DFT results

Compound & Space group & Theory & Result \\
\hline
SrMgSi & Pnma & r2SCAN meta-GGA & electrons per atom (filled shells, Si 3p) 4.4; band centre from the valence band top (filled shells, Si 3p) -1.79 eV \\
W3GaAl3Ge2 & C2 & r2SCAN meta-GGA & unscreened plasma energy of free electrons 2.85 eV; least unscreened plasma energy over polarisations 2.28 eV; lowest plasmon 20.13 eV; sunlight absorbed by an opaque piece 54 %; daylight through a 10 nm film 27 %; width of hyperbolic range 0.00 eV \\